DFT results

Calculations on an Al-for-Ge substitution (next to 2 Ge, 4 Mo and 5 Ti) in Mo2Ti4Ge5 (C2/c, No. 15) (1 in 20) with GGA-PBEsol yield a D(E) averaged from about 0.4 eV below to about 0.4 eV above EF of 0.605 states/eV per atom.

Calculations on a neutral Au-on-Ag antisite (next to 6 Ag and 6 In) in Au3Ag5In4 (P3m1) (48-atom cell) with r²SCAN yield a D(E) averaged from about 0.4 eV below to about 0.4 eV above EF of 0.284 states/eV per atom.

Calculations on Y4CNS2 (P2/m, No. 10) with HISS yield a D(E) averaged from about 0.4 eV below to about 0.4 eV above EF of 0.199 states/eV per atom.

With HSE06, we obtain for an In-for-Ga substitution (site 1 of 4) in Ga10AgLa2 (C2/m, No. 12) (1 in 40) a D(E) averaged from about 0.4 eV below to about 0.4 eV above EF of 0.245 states/eV per atom.